Simulation summary

We ran PBEsol on HSE06 geometries on the (Mg(Hf) + N(O)) complex in o-HfO₂ [Pca2₁] (charge +2, spin 1/2, on the O site with 3 Hf at a mean 2.10 Å, about C1 symmetry, nucleus: O with 4 Hf at 2.12 to 2.28 Å, 2.55 Å from the atom with the most spin) (remark: the electron may be partly the host's own) and found that its ¹⁷O A_iso is -3.51 MHz, its anisotropic ¹⁷O hyperfine coupling constant b (A∥ = a + 2b) is -2.97 MHz, its oxygen-17 quadrupole coupling constant (QCC) is -1.37 MHz and its atomic spin population (Voronoi partitioning) is 0.018 electrons.

We ran HSE06 on the (Cl(O) + Mg(Al)) complex in corundum (Al₂O₃) (charge +1, spin 1/2, about C1 symmetry, nucleus: O with 3 Al at 1.86 to 2.02 Å, with the most spin) (remark: this charge is never the stable one) and found that its ¹⁷O A_iso is -51.3 MHz, its anisotropic ¹⁷O hyperfine coupling constant b (A∥ = a + 2b) is -106 MHz, its oxygen-17 quadrupole coupling constant (QCC) is -10.8 MHz, its quadrupole asymmetry parameter is 0.27, its atomic spin population (Voronoi partitioning) is 0.669 electrons and its N_s↑ − N_s↓ in the atom's PAW sphere is 0.011 electrons.